Calculations on Mo solute in Ti5Si3 (P63/mcm, hexagonal) (rich limits from the elemental reference phases or the onset of spontaneous vacancy formation, neglecting secondary compound phases) with optB86b-vdW on r2SCAN geometries (remark: the same calculation in r2SCAN missed its lab check; this route is in doubt) yield an equilibrium activation energy for diffusion by the Ti vacancy mechanism, relative to its most stable site (Ti-rich limit) of 5.82 eV and a Si-rich equilibrium activation enthalpy of diffusion via V_Ti, with its most stable site as the zero of energy of 4.57 eV.
With r2SCAN, we obtain for Hf solute in TiSi2 (Fddd, orthorhombic) (rich limits from the elemental reference phases or the onset of spontaneous vacancy formation, neglecting secondary compound phases) (remark: this method missed its lab check; this route is in doubt) an equilibrium activation energy for diffusion by the Ti vacancy mechanism, relative to its most stable site (Ti-rich limit) of 8.09 eV and a Si-rich equilibrium activation enthalpy of diffusion via V_Ti, with its most stable site as the zero of energy of 6.50 eV.